Formula & System & Functional & Remark & Optical permittivity perpendicular to c & Optical permittivity along c \\
\hline
Cd-doped wurtzite ZnO with Cd on 8.33% of cation sites & (0001) film, in-plane biaxial strain +1%, a single quasi-random Zn$_{44}$Cd$_{4}$O$_{48}$ configuration & DFT (LDA) & the same calculation in r2SCAN+rVV10 missed its lab check & 5.45 & 5.40 \\
wurtzite-type GaN with beryllium substituted on 4.17% and hafnium on 4.17% of the cation sites & σ = 0, single SQS configuration, Ga$_{44}$Be$_{2}$Hf$_{2}$N$_{48}$ & hybrid DFT (HSE06) & the same calculation in r2SCAN+rVV10 missed its lab check & 5.14 & 5.30 \\
Ga-doped wurtzite ZnO with Ga on 12.5% of cation sites and charge-compensating vacancies on 6.25% of cation sites & σ = 0, single SQS configuration, Zn$_{39}$Ga$_{6}$O$_{48}$ & hybrid DFT (HSE06) & the same calculation in r2SCAN+rVV10 missed its lab check & 3.57 & 3.62 \\
Cr-doped wurtzite GaN with Cr on 8.33% of cation sites & σ = 0, single SQS configuration, Ga$_{44}$Cr$_{4}$N$_{48}$ & r2SCAN+rVV10 & this method missed its lab check; the gap is narrow, which makes responses unsure & 6.14 & 6.51 \\
wurtzite ZnO with Y on 12.5% of the cation sites and compensating vacancies on 6.25% of the cation sites & stress-free, one quasi-random Zn39Y6O48 cell & DFT (PBEsol) & the same calculation in r2SCAN+rVV10 missed its lab check & 4.70 & 4.80 \\
wurtzite-type GaN with calcium substituted on 16.7% and zirconium on 16.7% of the cation sites & (0001) film, in-plane biaxial strain 0%, a single quasi-random Ga$_{32}$Ca$_{8}$Zr$_{8}$N$_{48}$ configuration & DFT (PBEsol) & the same calculation in r2SCAN+rVV10 missed its lab check & 6.53 & 6.66 \\
wurtzite-type GaN with magnesium substituted on 16.7% and hafnium on 16.7% of the cation sites & (0001) film, in-plane biaxial strain 0%, a single quasi-random Ga$_{32}$Mg$_{8}$Hf$_{8}$N$_{48}$ configuration & DFT (LDA) & the same calculation in r2SCAN+rVV10 missed its lab check & 5.97 & 6.19 \\
wurtzite-phase GaN in which arsenic occupies 4.17% of the anion positions & supercell of Ga$_{48}$N$_{46}$As$_{2}$, σ$_{ij}$ = 0 for all components & DFT (r2SCAN) & the same calculation in r2SCAN+rVV10 missed its lab check & 5.69 & 5.96 \\